DFT results

MgCdZnO3 (P1) (P1 ordering, 69% unlike pairs) was studied in GGA-PBEsol, where its ρ equals 5.243 g/cm^3, its average nearest-neighbor distance ⟨d_NN⟩ equals 2.006 angstrom, its lattice parameter a equals 6.349 angstrom, its b-axis lattice constant equals 6.769 angstrom and its c-axis length equals 8.594 angstrom.
Within GGA-PBEsol, AuHgPbP2 (Cm) (-1.2% strain applied along the [001] axis) is found to have a distance from Pb to its farthest first-shell neighbor of 3.654 angstrom and an average strain perpendicular to the loading direction of 0.289 %.